Calculated properties

| compound | space group | functional | result |
|---|---|---|---|
| Ni2MnAl | Fm-3m, cubic | r²SCAN | mean phonon frequency (Ni) 186 cm-1; mean phonon frequency (Mn) 222 cm-1; mean phonon frequency (Al) 295 cm-1 |
| AuV2O6 | P-1, triclinic | r2SCAN+U | isochoric specific heat at 298 K 0.420 J/(g K) |